Simulation summary

Task: estimate the PET-OMat-S (machine-learned potential) result for Hf2Au8Zn [Immm] (remark: without LO-TO splitting).
Answer: highest phonon wavenumber at q = 0 (without LO–TO splitting) 210 cm^-1

Q: What does PET-MAD-S 1.6 (machine-learned potential) give for Ag2TeS [Cmc21] (remark: without LO-TO splitting)?
A: The highest phonon wavenumber at q = 0 (without LO–TO splitting) is 262 cm^-1.

Task: estimate the PET-MAD-S 1.6 (machine-learned potential) result for In2Al3Sb5 [Imm2] (remark: without LO-TO splitting).
Answer: highest phonon wavenumber at q = 0 (without LO–TO splitting) 316 cm^-1

Q: What does PBEsol give for Sc3Ir2Cu [P4/mmm] (remark: without LO-TO splitting)?
A: The highest phonon wavenumber at q = 0 (without LO–TO splitting) is 321 cm^-1.

Q: What does PBEsol give for VCo4Al5 [P4/mmm] (remark: without LO-TO splitting)?
A: The highest phonon wavenumber at q = 0 (without LO–TO splitting) is 417 cm^-1.

Task: estimate the PBEsol result for CoGa2 [Fddd] (remark: without LO-TO splitting).
Answer: highest phonon wavenumber at q = 0 (without LO–TO splitting) 333 cm^-1

Q: What does PBEsol give for Fe2CoNi3 [Cmmm] (remark: without LO-TO splitting)?
A: The highest phonon wavenumber at q = 0 (without LO–TO splitting) is 287 cm^-1.

Task: estimate the PET-MAD-S 1.6 (machine-learned potential) result for BaIrSnGe [P4/nmm] (remark: without LO-TO splitting).
Answer: highest phonon wavenumber at q = 0 (without LO–TO splitting) 235 cm^-1

Q: What does MACE-MPA-0 (machine-learned potential) give for ScPtSn [P63mc] (remark: without LO-TO splitting)?
A: The highest phonon wavenumber at q = 0 (without LO–TO splitting) is 203 cm^-1.

Q: What does PBEsol give for Th2NBiO [I-4m2] (remark: without LO-TO splitting)?
A: The highest phonon wavenumber at q = 0 (without LO–TO splitting) is 478 cm^-1.

Q: What does PBEsol give for Ga3AlP2Sb2 [R3m] (remark: without LO-TO splitting)?
A: The highest phonon wavenumber at q = 0 (without LO–TO splitting) is 422 cm^-1.

Task: estimate the EAM (force field) result for PtAu4Ag [Cmc21] (remark: without LO-TO splitting).
Answer: highest phonon wavenumber at q = 0 (without LO–TO splitting) 159 cm^-1

Task: estimate the PBEsol result for MgHf2Ni2 [P4/mbm] (remark: without LO-TO splitting).
Answer: highest phonon wavenumber at q = 0 (without LO–TO splitting) 271 cm^-1

Q: What does SevenNet-l3i5 (machine-learned potential) give for Cu3BiSe4 [Pmn21] (remark: without LO-TO splitting)?
A: The highest phonon wavenumber at q = 0 (without LO–TO splitting) is 190 cm^-1.

Q: What does PBEsol give for Fe3Ni5 [R3m] (remark: without LO-TO splitting)?
A: The highest phonon wavenumber at q = 0 (without LO–TO splitting) is 324 cm^-1.

Q: What does SevenNet-l3i5 (machine-learned potential) give for RhCu [I41/amd] (remark: without LO-TO splitting)?
A: The highest phonon wavenumber at q = 0 (without LO–TO splitting) is 191 cm^-1.